First-principles data

[r2SCAN ΔSCF on r2SCAN+rVV10 geometries] clean monoclinic HfO2(-111) surface, C atom (bonded to 2 H and 2 C; one of 2 alike) of intact adsorbed BuSH, coverage 0.76 × 10¹⁴ cm⁻² (remark: not checked against measurements): core-level C 1s binding-energy shift (relative to C bonded to 2 H and 2 C in gaseous BuSH, the lower in binding energy of 2 such) = -0.73 eV, initial-state part of the C 1s shift (relative to C bonded to 2 H and 2 C in gaseous BuSH, the lower in binding energy of 2 such) = 0.26 eV, final-state (screening) part of the C 1s shift (relative to C bonded to 2 H and 2 C in gaseous BuSH, the lower in binding energy of 2 such) = -0.99 eV
[r2SCAN ΔSCF on r2SCAN+rVV10 geometries] clean Rh(111) surface, C atom (bonded to 3 H and C; one of 3 alike) of intact adsorbed tBuNH2, coverage 1.01 × 10¹⁴ cm⁻² (remark: not checked against measurements): core-level C 1s binding-energy shift (relative to C bonded to 3 H and C in gaseous tBuNH2, after adding the adsorbate-free surface's work function) = -0.65 eV, initial-state part of the C 1s shift (relative to C bonded to 3 H and C in gaseous tBuNH2, after adding the adsorbate-free surface's work function) = 1.61 eV, final-state (screening) part of the C 1s shift (relative to C bonded to 3 H and C in gaseous tBuNH2, after adding the adsorbate-free surface's work function) = -2.26 eV
[HSE06 ΔSCF on r2SCAN+rVV10 geometries] a-InGaZnO4 functionalized with OH at 6.9 groups/nm², C atom (in C4H13N2OSn; bonded to 3 H and N; C-N 1.48 Å; one of 2 alike) of the adsorbed product of the step O-Sn(NMe2)3* + H2O → O-Sn(NMe2)2(OH)* + HNMe2 (earlier: Sn(NMe2)4 binds at O-H and loses NMe2 as HNMe2), coverage 0.86 × 10¹⁴ cm⁻² (remark: not checked against measurements; one small patch, and a learned potential made the glass; the surface is metastable, as it has a lower form; the product may have lower forms): C 1s core-level shift (CLS) referenced to C with 3 H and one N as bonded neighbors in the isolated Sn(NMe2)4 molecule = -0.80 eV
[PBEsol ΔSCF on r2SCAN geometries] carbon (C) (Fd-3m), Pd on a lattice site (Pd_C), charge +2, atom: C with 3 C at 1.50 Å and 1 Pd at 1.85 Å, 1.9 Å from the defect (remark: such values missed their lab check; one k-point can split like atoms by about 0.3 eV): change in carbon 1s binding energy from its perfect-crystal value = 1.49 eV
[PBEsol ΔSCF on r2SCAN+rVV10 geometries] bare β-Ga2O3 (010) surface, C atom (in C3H9Si; bonded to 3 H and Si; one of 3 alike) of the adsorbed product of the step SiMe3(NMe2) → SiMe3* + NMe2*, coverage 0.73 × 10¹⁴ cm⁻² (remark: not checked against measurements; the surface is metastable, as it has a lower form; the product may have lower forms): ΔE_B(C 1s) relative to C bound to one Si and 3 H in gaseous (CH3)3SiN(CH3)2 = 0.18 eV
[PBEsol ΔSCF on r2SCAN+rVV10 geometries] hydroxylated monoclinic ZrO2(-111), with 4.5 bridging OH per nm², C atom (in C6H16HfN2; bonded to 3 H and N; one of 2 alike) of the adsorbed product of the step O-H* + O-Hf(NEtMe)3* → (O)2Hf(NEtMe)2* + HNEtMe (earlier: Hf(NEtMe)4 binds at O-H and loses NEtMe as HNEtMe), coverage 0.75 per nm² (remark: not checked against measurements; the product may have lower forms): core-level C 1s binding-energy shift relative to C bonded to 3 H and N in gaseous Hf(NEtMe)4, a mean over 4 such atoms = -0.78 eV
[HSE06 ΔSCF on r2SCAN+rVV10 geometries] clean Cu2O(111) surface, C atom (in C2H5; bonded to 3 H and C) of reacted AlEt3 (split into C4H10Al (on Cu and O) and C2H5O (with O from the slab, with no bond to the surface)), coverage 0.81 × 10¹⁴ cm⁻² (remark: not checked against measurements; another termination may be more stable; the surface is metastable, as it has a lower form; other products may be lower): C 1s core-level shift with respect to C bound to 3 H and one C in gas-phase triethylaluminum = -0.32 eV
[HSE06 ΔSCF on r2SCAN+rVV10 geometries] amorphous Si3N4 with 4.3 NH2 and 4.3 NH per nm², C atom (bonded to H, 2 C and Zr; one of 5 alike) of intact adsorbed ZrCp(NMe2)3, coverage 0.86 per nm² (remark: not checked against measurements; one small patch, and a learned potential made the glass; the surface is metastable, as it has a lower form; partly dissociated, with a bond stretched by over 18%; a bond of the surface opens): C 1s BE shift referenced to C bonded to H, 2 C and Zr in gas-phase ZrCp(NMe2)3 = -0.28 eV
[PBEsol ΔSCF on HSE06 geometries] 4H-SiC with a nitrided SiO2 dielectric on its polar faces, C atom (bonded to 1 H at 1.09 Å and 3 Si at 1.98 to 2.02 Å; 4.5 Å from the defect's centre; 0.5 Å into the amorphous SiO2 from the interface at the Si face (0001) of 4H-SiC) at an O vacancy with added 2 H (charge 0; 1.3 Å into the amorphous SiO2 from the interface at the Si face (0001) of 4H-SiC) in a stack (remark: atoms' shifts narrowly missed their lab check; one small model of the interface): C 1s core-level shift relative to the same atom in the defect-free structure = 0.01 eV, initial-state part of the defect-induced C 1s BE shift (same atom, with vs. without the defect) = 0.02 eV, core-hole screening contribution to the C 1s shift with respect to the same atom in the absence of the defect = -0.01 eV
[PBEsol ΔSCF on r2SCAN+rVV10 geometries] (101) face of alpha-cristobalite SiO2 carrying 4.9 hydroxyls per square nanometre as single silanols, C atom (in C12H21O5Ti; bonded to 3 C and Ti; C-C 1.46 to 1.53 Å, C-Ti 2.18 Å) of the adsorbed product of the step O-Ti(C5Me5)(OMe)2* + O3 → O-Ti(OMe)2(C5Me5O3)* (earlier: Ti(C5Me5)(OMe)3 binds at O-H and loses OMe as MeOH), coverage 0.61 × 10¹⁴ cm⁻² (remark: not checked against measurements; the product may have lower forms): core-level C 1s binding-energy shift (relative to C bonded to 3 C and Ti in gaseous Ti(C5Me5)(OMe)3) = -0.08 eV
[PBEsol ΔSCF on r2SCAN+rVV10 geometries] hydroxylated (0001) slab of wurtzite ZnO (bridging OH: 5.6 nm⁻²), C atom (bonded to 2 H, C and Zn) of intact adsorbed ZnEt2, coverage 0.92 × 10¹⁴ cm⁻² (remark: not checked against measurements; the slab has an unscreened polarization field; at best metastable, as a reacted form is lower; a bond of the surface opens): core-level C 1s binding-energy shift relative to C bonded to 2 H, C and Zn in gaseous ZnEt2 = -2.30 eV
[RPBE ΔSCF on r2SCAN+rVV10 geometries] distorted cubic TaN(100) without adsorbates, C atom (bonded to O and Co; one of 2 alike) of intact adsorbed dicobalt hexacarbonyl tert-butylacetylene, coverage 0.65 × 10¹⁴ cm⁻² (remark: not checked against measurements; the thin slab distorts; the surface is metastable, as it has a lower form; a lower magnetic state wasn't used; partly dissociated, with a bond stretched by over 18%; the slab is probably too thin, so it may be 0.4 eV off): core-level C 1s binding-energy shift (relative to C bonded to O and Co in gaseous CCTBA, a mean over 6 such atoms, after adding the adsorbate-free surface's work function) = -3.76 eV
[r2SCAN ΔSCF on r2SCAN+rVV10 geometries] Si0.5Ge0.5(100)(2×1) surface with one chlorine atom bonded to each end of every dimer, C atom (in C8H24HfN4; bonded to 3 H and N; C-N 1.44 Å; one of 6 alike) of reacted Hf(NMe2)4 (turned into C8H24ClHfN4 (with Cl from the slab, on Si)), coverage 0.82 × 10¹⁴ cm⁻² (remark: not checked against measurements; one random arrangement of the alloy; other products may be lower): C 1s core-level shift (CLS) vs. C bonded to 3 H and N in gas-phase TDMAH, averaged over 8 such atoms = -0.21 eV, ground-state (initial-state) contribution to the C 1s binding-energy shift relative to C bonded to 3 H and N in gaseous Hf(NMe2)4, averaged over 8 such atoms = 0.79 eV, screening (final-state) component of the C 1s XPS shift relative to the 8-atom average for C bonded to 3 H and N in free Hf[N(CH3)2]4 molecules = -1.00 eV
[PBEsol ΔSCF on r2SCAN+rVV10 geometries] clean (010) face of orthorhombic NiSi (Pnma, shortest axis b), C atom (bonded to 3 H and C; one of 9 alike) of intact adsorbed Ta(NtBu)(NEt2)3, coverage 0.44 × 10¹⁴ cm⁻² (remark: not checked against measurements; the thin slab distorts; the surface is metastable, as it has a lower form): core-level C 1s binding-energy shift (relative to C bonded to 3 H and C in gaseous Ta(NtBu)(NEt2)3, a mean over 9 such atoms, after adding the adsorbate-free surface's work function) = 0.35 eV
[r2SCAN ΔSCF] 4H-silicon carbide, Mg–vacancy defect pair (Mg_Si–V_C), 4H polytype, charge 0, on the C site with 4 Si at 1.88 to 1.90 Å and the Si site with 4 C at 1.88 to 1.89 Å, atom: C with 3 Si at 1.81 to 1.83 Å and 1 Mg at 2.08 Å, 2.1 Å from the defect (remark: such values missed their lab check): carbon 1s core-electron binding energy minus its value at the same site in the defect-free lattice = -1.24 eV, C 1s binding energy minus its site-averaged value in the defect-free lattice = -1.26 eV, initial-state contribution to the C 1s core-level shift relative to the same site in the perfect crystal = -1.17 eV, final-state contribution to the C 1s core-level shift relative to the same site in the perfect crystal = -0.07 eV
[r2SCAN ΔSCF on r2SCAN+rVV10 geometries] bare Mo(110), C atom (bonded to 2 H, C and Si) of intact adsorbed (3-aminopropyl)triethoxysilane, coverage 0.65 per nm² (remark: not checked against measurements): core-level C 1s binding-energy shift (relative to C bonded to 2 H, C and Si in gaseous APTES, after adding the adsorbate-free surface's work function) = -0.01 eV, initial-state part of the C 1s shift (relative to C bonded to 2 H, C and Si in gaseous APTES, after adding the adsorbate-free surface's work function) = 2.65 eV, final-state (screening) part of the C 1s shift (relative to C bonded to 2 H, C and Si in gaseous APTES, after adding the adsorbate-free surface's work function) = -2.66 eV
[r2SCAN ΔSCF on r2SCAN+rVV10 geometries] 0.25 ML O(hcp)/Ru(0001)-(2×2), C atom (bonded to 3 H and C; one of 6 alike) of intact adsorbed 2,2,6,6-tetramethyl-3,5-heptanedione (enol), coverage 0.57 × 10¹⁴ cm⁻² (remark: not checked against measurements): core-level C 1s binding-energy shift (relative to C bonded to 3 H and C in gaseous Hthd, a mean over 6 such atoms, after adding the adsorbate-free surface's work function) = -0.31 eV, initial-state part of the C 1s shift (relative to C bonded to 3 H and C in gaseous Hthd, a mean over 6 such atoms, after adding the adsorbate-free surface's work function) = 1.18 eV, final-state (screening) part of the C 1s shift (relative to C bonded to 3 H and C in gaseous Hthd, a mean over 6 such atoms, after adding the adsorbate-free surface's work function) = -1.49 eV
[r2SCAN ΔSCF on r2SCAN+rVV10 geometries] clean Al(111) surface, C atom (in C12H10Co2O6; bonded to 3 H and C; one of 3 alike) of reacted dicobalt hexacarbonyl tert-butylacetylene (rearranged), coverage 0.91 × 10¹⁴ cm⁻² (remark: not checked against measurements; other products may be lower; the hole is probably overscreened in this small cell; a charge-transfer final state, so the main line may lie higher): core-level C 1s binding-energy shift (relative to C bonded to 3 H and C in gaseous CCTBA, after adding the adsorbate-free surface's work function) = -1.27 eV, final-state (screening) part of the C 1s shift (relative to C bonded to 3 H and C in gaseous CCTBA, after adding the adsorbate-free surface's work function) = -1.08 eV
[HSE06 ΔSCF on r2SCAN+rVV10 geometries] hydroxylated anatase TiO2(001) surface (4.7 terminal OH/nm²), C atom (in C2H6Al; bonded to 3 H and Al; C-Al 1.95 Å) of the adsorbed product of the step O-H* + AlMe3 → O-AlMe2* + CH4, coverage 0.78 × 10¹⁴ cm⁻² (remark: not checked against measurements; the real surface's full reconstruction is left out; the product may have lower forms): chemical shift of the carbon 1s binding energy relative to carbon bound to 3 H and Al in vapour-phase trimethylaluminium = -1.41 eV
[PBEsol ΔSCF on r2SCAN+rVV10 geometries] hydroxylated hexagonal La2O3(0001), with 10.0 OH per nm², C atom (in C6H16N2Zr; bonded to 3 H and C; one of 2 alike) of the adsorbed product of the step O-H* + O-Zr(NEtMe)3* → (O)2Zr(NEtMe)2* + HNEtMe (earlier: Zr(NEtMe)4 binds at O-H and loses NEtMe as HNEtMe), coverage 0.83 per nm² (remark: not checked against measurements; one of several forms of this termination; the surface is metastable, as it has a lower form; the product may have lower forms; a little less sure, as it converged slowly): C 1s core-level shift (CLS) relative to C bonded to 3 H and C in gas-phase Zr(NEtMe)4 = -1.58 eV
[r2SCAN ΔSCF on r2SCAN+rVV10 geometries] TiN(111) slab capped by a complete O plane in place of the next N plane, with one O–H bond per three capping O atoms, C atom (in C6H19N2Si, which has no bond to the surface; bonded to 3 H and N; C-N 1.46 Å) of reacted SiMe2(NMe2)2 (turned into C6H19N2Si (with H from the slab, with no bond to the surface)), coverage 1.08 × 10¹⁴ cm⁻² (remark: not checked against measurements; an idealized termination; other products may be lower; the hole is probably overscreened in this small cell; a charge-transfer final state, so the main line may lie higher): vacuum-referenced C 1s binding-energy shift (work function of the adsorbate-free surface added) vs. gas-phase SiMe2(NMe2)2 (C bonded to 3 H and N) = -0.36 eV
[RPBE ΔSCF on r2SCAN+rVV10 geometries] clean Ti(0001) surface, C atom (in C6H12NSi2; bonded to 3 H and Si; C-Si 1.86 Å) of reacted SiMe3(NHSiMe3) (split into C6H12NSi2 (on Ti) and 7 × H (on Ti)), coverage 0.84 × 10¹⁴ cm⁻² (remark: not checked against measurements; other products may be lower; the hole is probably overscreened in this small cell; a charge-transfer final state, so the main line may lie higher): core-level C 1s binding-energy shift (relative to C bonded to 3 H and Si in gaseous SiMe3(NHSiMe3), after adding the adsorbate-free surface's work function) = -0.47 eV
[RPBE ΔSCF on r2SCAN+rVV10 geometries] clean W(110) surface, C atom (bonded to 2 H and 2 C, and to W of the surface) of intact adsorbed tricarbonyl(1,3-cyclohexadiene)ruthenium, coverage 0.88 × 10¹⁴ cm⁻² (remark: not checked against measurements; partly dissociated, with a bond stretched by over 18%): core-level C 1s binding-energy shift (relative to C bonded to 2 H and 2 C in gaseous Ru(chd)(CO)3, after adding the adsorbate-free surface's work function) = -0.77 eV
[r2SCAN ΔSCF on r2SCAN+rVV10 geometries] OH-terminated α-Al2O3(1-102) with terminal and bridging OH densities of 4.1 and 4.1 nm⁻², respectively, C atom (in C2H5S; bonded to 3 H and C) of reacted EtSH (split into C2H5S (on Al) and H (on O)), coverage 0.82 × 10¹⁴ cm⁻² (remark: not checked against measurements; other products may be lower): ΔE_B(C 1s) relative to C bonded to 3 H and C in C2H5SH(g) = -1.10 eV, initial-state part of the C 1s shift (relative to C bonded to 3 H and C in gaseous EtSH) = -0.10 eV, final-state (screening) part of the C 1s shift (relative to C bonded to 3 H and C in gaseous EtSH) = -1.00 eV